Simulation summary

PBE run on Al2NiPd [P2_1/m] finished: mean first-shell distance at the Al site = 2.578 Å
PBEsol run on Al8P3NAs4 [R3m] (remark: doubtful: the result may have an error that comes from the set-up or the analysis) finished: mean first-shell distance at the Al site = 2.305 Å